Crystal & Symmetry & Method & Result \\
\hline
B4 Co1 Zr1 & Pbam & r2SCAN meta-GGA & 450 nm reflectance 42 %; 550 nm reflectance 44 %; 633 nm reflectance 49 %; 650 nm reflectance 50 % \\
F12 K2 Ni3 Pd1 & R-3m & r²SCAN+U & electron DOS effective mass 13 m_0; effective density of states for electrons at T = 300 K 1.2e+21 cm⁻³; CB1–CB2 separation within the CBM spin channel 0.00 eV; separation between the spin-up and spin-down conduction band minima 0.02 eV; hole effective mass 2.9 m_0; hole density-of-states effective mass 2.9 m_0 \\
Mn1 Np1 O6 Zn2 & R-3 & r²SCAN+U & conduction-band effective mass 3.20 m_0 \\
Ca2La2In2N & I41/amd & r2SCAN meta-GGA & unscreened free-carrier plasma energy ħω_p 2.34 eV; lowest principal unscreened plasma frequency 1.29 eV; ħω of the lowest plasmon 11.21 eV; solar absorptance of an opaque sample 48 %; visible light transmission (VLT) through a 10 nm film 24 %; hyperbolic spectral bandwidth Δ(ħω) 0.00 eV \\
S3 Zr2 & C2/m & r2SCAN meta-GGA & interband imaginary permittivity ε″ at 3 eV 4.5; interband imaginary permittivity ε″ at 5 eV 8.7 \\
Ir1 Pt1 Sc1 Zr1 & F-43m & r2SCAN meta-GGA & average volume per atom 17.8 Å3/atom \\
C$_{20}$H$_{20}$MnN$_{2}$O$_{8}$ & P-1 & r²SCAN+rVV10 & hole eff. mass (4° from [011]) 16 m_0 \\
Zr2Ir5Si3 & Cmc21 & r2SCAN meta-GGA & plasma frequency 2.06 eV; root mean square (RMS) electron velocity on the Fermi surface 2.65 ×10⁵ m/s; product of resistivity and mean free path 33.3 ×10⁻¹⁶ Ω m²; smallest intraband plasma frequency 1.40 eV; Drude plasma energy (maximum over directions) 2.41 eV; ρ × λ (best axis) 23.6 ×10⁻¹⁶ Ω m² \\
Zr4Ru7Si6 & Im-3m & r2SCAN meta-GGA & real part of the relative permittivity at 633 nm 27; absorptive part ε$_{2}$ of the complex permittivity for 633 nm light 30 \\
Al2 Ca1 Sc1 & P4/mmm & r2SCAN meta-GGA & number of electrons in occupied 3d states per Sc atom 1.9; barycentre of the filled part of the Sc 3d band referenced to the Fermi energy -1.78 eV; number of electrons in occupied 3p states per Al atom 2.6; barycentre of the filled part of the Al 3p band referenced to the Fermi energy -2.13 eV \\
C$_{9}$H$_{9}$F$_{3}$N$_{4}$O$_{4}$ & P-1 & r²SCAN+rVV10 shifted to the HSE06 gap & direct optical absorption onset E$_{onset}$ at 1 μm⁻¹ 4.46 eV; calculated absorption onset relative to the band gap 0.12 eV; direct optical absorption onset E$_{onset}$ at 10 μm⁻¹ 4.46 eV; α at 589 nm (direct transitions only) 0.00 per μm; η$_{max}$ of an ideal 0.5 μm thick solar cell (direct transitions only) 0.0 % \\
Al1 Ga1 Pd1 & I4mm & r2SCAN meta-GGA & interband imaginary permittivity ε″ at 0.5 eV 7.3; interband imaginary permittivity ε″ at 0.75 eV 6.4; interband imaginary permittivity ε″ at 1 eV 12; interband imaginary permittivity ε″ at 1.25 eV 26; interband imaginary permittivity ε″ at 1.5 eV 23; interband imaginary permittivity ε″ at 2 eV 18 \\